Computed values

CdMgTe3Zn in P3m1 | GLLB-SC | electron effective mass: 0.12 m_0
Ge9Si in R3m, neutral Ge vacancy (site 5 of 9), 30-atom cell, Si-rich | DFT-PBEsol (remark: doubtful) | formation enthalpy: 2.3 eV